a shorted capacitor of wurtzite AlN (0001) between W(110) electrodes, 8 cation planes thick, bcc W strained to fit the film, abrupt single-domain model, polarized from bottom to top, with one N vacancy in the layer of cation plane 3 from the bottom, one per 42 Å², neutral cell; PBEsol with a finer k-mesh on r2SCAN+rVV10 geometries (remark: not checked against measurements); VFE (uncorrected, relative to N₂ at 0 K) 5.30 eV
a shorted capacitor of polar (Pca21) Hf0.5Zr0.5O2 (001) between Ti-ended TiN(111) electrodes, 8 cation planes thick, ordered alloy, rock-salt TiN strained to fit the film, abrupt single-domain model, polarization counted from cubic fluorite, polarized from bottom to top, with one O vacancy between cation planes 2 and 3 from the bottom, on a site that is fourfold in the bulk, one per 79 Å², neutral cell; PBEsol on r2SCAN+rVV10 geometries (remark: not checked against measurements; the film became distorted at an interface); VFE (uncorrected, relative to O₂ at 0 K) 6.09 eV